First-principles data

According to DFT-r2SCAN, IrAl3 [P6_3/mmc, #194] has a mass per unit volume of 7.42 g/cm^3, an atomisation energy per atom of 5.22 eV per atom and a density of states at the Fermi level of 0.222 per eV per atom.
At the vdW-DF-cx level, ThNI [Pnma, #62] shows a mass per unit volume of 8.05 g/cm^3 and a signed distance to the hull of all other phases (positive above) of 322 meV/atom.
According to DFT-r2SCAN, Sc4MoN4 [Cmcm] has a mass per unit volume of 5.12 g/cm^3, a signed distance to the hull of all other phases (positive above) of 68 meV/atom, an atomisation energy per atom of 6.41 eV per atom and a density of states at the Fermi level of 0.16 per eV per atom.
At the DFT-r2SCAN level, Ti4Ni2C [Fd-3m, #227] shows a mass per unit volume of 5.83 g/cm^3, a signed distance to the hull of all other phases (positive above) of -11 meV/atom, an atomisation energy per atom of 5.66 eV per atom and a density of states at the Fermi level of 0.87 per eV per atom.
According to r²SCAN+rVV10, Te2S4 [C2/m, #12] has a mass per unit volume of 3.85 g/cm^3, a signed distance to the hull of all other phases (positive above) of 59 meV/atom and an atomisation energy per atom of 2.83 eV per atom.
At the r²SCAN+rVV10 level, MgCdTeSe [R3m, #160] shows a mass per unit volume of 4.69 g/cm^3, a signed distance to the hull of all other phases (positive above) of 72 meV/atom and an atomisation energy per atom of 3.01 eV per atom.
At the DFT-r2SCAN level, MgRu [P2_1, #4] shows a mass per unit volume of 6.57 g/cm^3, a signed distance to the hull of all other phases (positive above) of 47 meV/atom, an atomisation energy per atom of 4.07 eV per atom and a density of states at the Fermi level of 0.55 per eV per atom.
At the DFT-r2SCAN level, Ti2W2C3 [R-3m] shows a mass per unit volume of 10.73 g/cm^3, a signed distance to the hull of all other phases (positive above) of -4 meV/atom, an atomisation energy per atom of 7.52 eV per atom and a density of states at the Fermi level of 0.26 per eV per atom.
According to DFT-r2SCAN, Mo2CoNiPt3 [Cm, #8] has a mass per unit volume of 15.13 g/cm^3, a signed distance to the hull of all other phases (positive above) of 123 meV/atom, an atomisation energy per atom of 5.53 eV per atom and a density of states at the Fermi level of 0.63 per eV per atom.
Experimentally, CoTe2 (marcasite, Pnnm) has a density of 8 g/cm³ (from X-ray cell) and a cohesive energy of 3.1 eV per atom (atomization enthalpy at 298 K, emf cell). At the r²SCAN+rVV10 level, 1T-CoTe2 shows a mass per unit volume of 7.74 g/cm^3, an atomisation energy per atom of 3.50 eV per atom and a density of states at the Fermi level of 0.445 per eV per atom.
At the r²SCAN+U level, Cu2WReO6 [R-3] shows a mass per unit volume of 9.22 g/cm^3 and a signed distance to the hull of all other phases (positive above) of 185 meV/atom.
At the DFT-r2SCAN level, V5Ru3B12 [P-6m2] shows a mass per unit volume of 6.54 g/cm^3, a signed distance to the hull of all other phases (positive above) of 65 meV/atom, an atomisation energy per atom of 6.43 eV per atom and a density of states at the Fermi level of 0.31 per eV per atom.
According to DFT-r2SCAN, Ti8C3N [P6_3mc, #186] has a mass per unit volume of 4.62 g/cm^3, a signed distance to the hull of all other phases (positive above) of 39 meV/atom, an atomisation energy per atom of 6.32 eV per atom and a density of states at the Fermi level of 0.58 per eV per atom.
At the r²SCAN+rVV10 level, Si3S7 [P-1, #2] shows a mass per unit volume of 2.09 g/cm^3, a signed distance to the hull of all other phases (positive above) of 17 meV/atom and an atomisation energy per atom of 4.26 eV per atom.
According to r²SCAN+rVV10, InGeO [P42/mcm] has a mass per unit volume of 5.58 g/cm^3, a signed distance to the hull of all other phases (positive above) of 40 meV/atom and an atomisation energy per atom of 4.21 eV per atom.
According to DFT-r2SCAN, NaSr4Ru3O12 [P2_1/c, #14] has a mass per unit volume of 5.73 g/cm^3, a signed distance to the hull of all other phases (positive above) of 30 meV/atom and an atomisation energy per atom of 5.13 eV per atom.